According to DFT (PBE), trigonal In3AlGa2N6 (10-10) in P31m, trigonal (10.1 Å thick) has an electron affinity (EA) of 4.56 eV. At the SCAN level, γ-P3N5 in Imm2 shows a calculated largest energy gap near the Fermi level of 3.179 eV and a calculated highest occupied to lowest unoccupied eigenvalue gap of 3.179 eV. When P3N5 (amorphous) is measured, the optical gap is 5.1 eV (film, approximate value). At the PET-OMAD-S (machine-learned potential) level, the (110) surface of TaV4 in C2/m (8.1 Å film) shows a surface energy of 2.52 J/m². At the DFT-LDA level, a N dopant on an O site (N_{O}) (2-fold site) in orthorhombic Li2Si2O5 in Ccc2, orthorhombic (1 out of 20) shows a cell parameter a of 5.786 Å, a b-axis lattice constant of 14.52 Å, a unit cell dimension c of 4.741 Å, a ⟨dNN⟩ (dopant site, 2-fold coordination) of 1.678 Å and a lattice volume change on a per-atom basis of 0.603 %. According to RPBE, tetragonal Ga2Ta3 (1 0 0) in P4/mbm, tetragonal (13.7 Å thick) has a vacuum work function of 4.21 eV. At the DFT-LDA level, the (110) surface of α-Sn in Fd-3m (7.1 Å film, hydrogen-capped) shows an electron affinity (EA) of 3.99 eV. According to DFT (PBE), EuY2Se4 in I-42d has a cell parameter a of 8.847 Å and a unit cell dimension c of 8.793 Å. At the DFT-LDA level, a Br dopant on a Se site (Br_{Se}) (site 2 of 3) in monoclinic ordered CdSe0.75Te0.25 in Cm, monoclinic (1 out of 12) (remark: doubtful: it includes the strain energy of another functional's geometry) shows a ΔE_sub of 0.21 eV. At the DFT (PBEsol) level, a (111)-oriented film of Nb (t ≈ 10 Å, outermost Nb atoms replaced with Au) (remark: doubtful) shows a density of states within about 0.2 eV of the Fermi energy of 0.959 states/eV per atom. At the rev-vdW-DF2 level, monoclinic TiVSi4 in P2/c, monoclinic (remark: doubtful: it includes the strain energy of another functional's geometry) shows a formation enthalpy of -0.49 eV per atom. According to DFT (r2SCAN), cubic ordered Sn0.625Si0.375 in P-43m, cubic has a volume per atom of 29.1 A^3/atom. According to vdW-DF, CaF2-type CoSi2 (1 1 1) (9.3 Å thick) has a vacuum work function of 5.15 eV. In the lab, CoSi2 (Fm-3m) shows a work function of 4.62 eV (polycrystal).